Simulation summary

compound  system  functional  remark  formation energy of a Cu vacancy, E_f^vac [eV]  copper self-interstitial formation energy [eV]
Cu self-diffusion along the coincidence interface of Cu(111) with Ti-terminated TiN(111)  matched at 4:3 surface cells, rotated by 30°, TiN strained by -2.4% and -2.4%  PBEsol  the same calculation in r2SCAN missed its lab check; an idealized interface  1.15  1.84